Computed values

Formula, Space group, System, experiment, Theory, Remark, Result
orthorhombic TiTaGe₂ (titanium tantalum germanide), Amm2, -, -, PBE, -, density of states within about 0.2 eV of the Fermi energy 0.488 states/eV per atom; mean Fermi velocity ⟨vF⟩ 5.789 10⁵ m/s; Hill shear modulus 43.40 GPa; Young's modulus E in the Hill approximation 118.3 GPa; ν (Hill average) 0.363; longitudinal sound velocity vl (polycrystalline) 4.664 km s⁻¹
InGaZnO4, R3m, "(11-20) surface, 5.0 Å film", -, LDA, "doubtful: the cells may differ in a second way, such as a distortion that only some of them made, so their differences needn't come from the stated change", electron affinity χ 4.90 eV
cubic LiCoSc₂ intermetallic, Fm3̄m, "neutral antisite Li on the Sc sublattice (Li_Sc), periodic cell with 32 atoms", -, r²SCAN+rVV10, -, density of states within about 0.4 eV of the Fermi energy 0.656 states/eV per atom
In2AlAs2Sb, Imm2, "neutral Sb vacancy, 30-atom cell", -, PBE, -, average outward displacement of the defect's nearest neighbors -0.103 angstrom; maximum change in position of a host atom 0.667 angstrom
GaAl3N4, P3m1, "In substituting for Ga, 1 in 4", -, PBEsol, -, lattice parameter along the a axis 3.151 angstrom; unit-cell edge length c 10.16 angstrom; average distance from the dopant site to its 4 nearest neighbors 2.084 angstrom; lattice volume change on a per-atom basis 2.172 %
IrCu, R-3m, "(11-20) surface, 5.3 Å film", -, vdW-DF-cx, -, density of states within about 0.2 eV of the Fermi energy 1.196 states/eV per atom
(001) orthorhombic BaSiN₂ surface, Cmce, 11.3 Å slab, -, RPBE, -, ionization potential 3.11 eV
trigonal InGaAl₂N₄ (indium gallium aluminum nitride), P3m1, "(112̄0) facet, 6.5 Å slab", -, HSE06@PBE, -, calculated Eg (direct) 2.398 eV
cubic Ta₃TiC₄ (tantalum titanium carbide), Pm3̄m, "W substituting for Ti (W_Ti), doped with 12.5% tungsten", -, PBE, -, density of states within about 0.4 eV of the Fermi energy 0.293 states/eV per atom
Hf2ZrTiS8, P2/m, "sheet, 3 layers", -, HSE06, -, calculated Eg (direct) 1.509 eV
BiSbTe₃, -, freestanding sheet, -, HSE06, -, electron affinity χ 4.37 eV
tetragonal CuSnS₂ (copper tin sulfide), P4mm, "freestanding sheet, thickness of 2 layers", -, rev-vdW-DF2, doubtful, work function φ 5.67 eV
AlAs (aluminum arsenide), -, "neutral Al-site vacancy (V_Al), periodic cell with 32 atoms", -, MS2, -, total spin magnetic moment of the cell 2.997 μ_B; largest on-site spin moment 0.223 μ_B
tetragonal BaTiO₃, P4mm, -, "band gap = 3.2 eV (tetragonal, approximate)", HSE03, -, calculated bandgap 2.96 eV
trigonal In₃Al₃P₂Sb₄, P3m1, "Se substituting for P (Se_P) (next to 4 In), substituted fraction x = 1/6", -, PBE+D3(BJ), doubtful: it includes the strain energy of another functional's geometry, substitution energy -0.03 eV
rhombohedral Ba₂SrPt₃Sb₃ (barium strontium platinum antimonide), R32, "Bi substituting for Sb (Bi_Sb), substituted fraction x = 1/12", -, PBE, -, density of states within about 0.4 eV of the Fermi energy 0.546 states/eV per atom
monoclinic Ga₂AlInO₆ (gallium aluminum indium oxide), Cm, -, -, PBE0, -, calculated bandgap 4.56 eV
(010) monoclinic SnPbSi₄Ge₆ surface, Cm, 18.3 Å slab, -, PBEsol, -, work function φ 4.67 eV
monoclinic SnGeS₂Se₂, Pm, -, -, PBE+D3(BJ), doubtful: the gap is so narrow that the bands may be inverted, hole conductivity effective mass (directional harmonic mean) 0.584 m_e
trigonal Cd₃Zn₃S₅Se, P3m1, "neutral Cd-site vacancy (V_Cd) (site 2 of 3), 36-atom host supercell, chemical potentials taken from the elemental phases", -, PBE+D3, doubtful: it includes the strain energy of another functional's geometry, formation energy E_f 3.56 eV
monoclinic BaPbTiSnO₆, Pm, -, -, PBEsol, doubtful, hole conductivity effective mass (directional harmonic mean) 1.551 m_e
triclinic YInGa₂Al₂N₆, P1, -, -, rev-vdW-DF2, -, electron effective mass 0.22 m_e
tetragonal Ba₂ZrHfO₆ (barium zirconium hafnium oxide), P4/mmm, "neutral Ba-site vacancy (V_Ba), 30-atom host supercell, chemical potentials taken from the elemental phases", -, PBE+rVV10L, doubtful: it includes the strain energy of another functional's geometry, formation energy E_f 8.54 eV
hexagonal Ge₃Sn₃P₂N₆, P6̄, -, -, PET-MAD-S 1.6 (machine-learned potential), -, E_f 0.18 eV atom⁻¹